With r²SCAN+U, we obtain for K3CrF6 (space group Fm-3m) (remark: has imaginary modes; without LO-TO splitting) a highest zone-center phonon of 568 cm-1.
Calculations on SrLa4Al4TiO15 (space group Cmmm) with r2SCAN (remark: without LO-TO splitting) yield a highest zone-center phonon of 789 cm-1.
With r2SCAN, we obtain for K2PbO3 (potassium metaplumbate) (space group Cmc2_1) (remark: without LO-TO splitting) a highest zone-center phonon of 594 cm-1.
With r²SCAN+U, we obtain for CuMgNiF6 (space group P4_2nm) (remark: has imaginary modes; without LO-TO splitting) a highest zone-center phonon of 544 cm-1.
With r²SCAN+U, we obtain for CaNiP2O7 (space group P-1) (remark: without LO-TO splitting) a highest zone-center phonon of 1193 cm-1.
With r2SCAN, we obtain for MnAl6 (space group Cmcm) (remark: without LO-TO splitting) a highest zone-center phonon of 447 cm-1.
With r²SCAN+U, we obtain for NiRuF6 (space group R-3) (remark: without LO-TO splitting) a highest zone-center phonon of 626 cm-1.
With r2SCAN, we obtain for Sr(PF6)F (space group P-1) (remark: without LO-TO splitting) a highest zone-center phonon of 885 cm-1.